defect chalcopyrite Ga₂HgSe₄ [I-4, No. 82], biaxial ε∥ = -2%, (001) plane by PBEsol => volume 25.0 Å^3/atom
SSe₇Ti₄, ultrathin sheet by HSE06 => calculated VBM–CBM gap 0.00 eV
Si₃Sn₅ [P-43m, No. 215] by PBE0 => calculated direct band gap 1.046 eV
delafossite ScCuO2 [R-3m], +2.25% shear strain between [11-20] and [1-100] by r2SCAN+D3(BJ) => elastic strain energy 1.535 meV/atom, shearing stress (τ) 1.740 GPa
cubic perovskite O₃PbTi, initial space group: Pm-3m by MS2 => calculated direct band gap 1.851 eV
CoNiGe2 [Pmc21], +2.25% shear strain between [100] and [010] by PBE => mean nearest-neighbour distance 2.344 Å, distance from cobalt to the closest atom in its first coordination shell 2.340 Å, maximum first-shell bond length around cobalt 2.930 Å
Ge₂PbSi [Cm, No. 8] by revPBE => density of states N(E) averaged over approximately EF ± 0.4 eV 0.179 states/eV per atom
Hg₄SSeTe₂ [Aem2, No. 39], biaxial ε∥ = -2.25%, (001) plane by SevenNet-0 (machine-learned potential) => elastic strain energy 2.384 meV/atom, average in-plane stress (tensile positive) -0.533 GPa
MgAl2SiO6 [P-3m1], -3% biaxial strain in the (0001) plane by PBEsol+D3(BJ) => conduction-band effective mass 0.47 m_e
BaO₆Ru₂Sr [Fm-3m, No. 225], under 4 GPa pressure by PBEsol => density of states N(E) averaged over approximately EF ± 0.2 eV 0.599 states/eV per atom, degree of spin polarisation around EF 10.15 %, maximum spin magnetic moment on a single atom 0.879 μ_B
Ba₂LaO₆Sb [R-3, No. 148], biaxial ε∥ = +2%, (0001) plane by PET-OMat-S (machine-learned potential) => elastic strain energy 7.911 meV/atom, average in-plane stress (tensile positive) 3.820 GPa
HfMoN₃Ti [Imm2, No. 44] by PBEsol => volume 10.2 Å^3/atom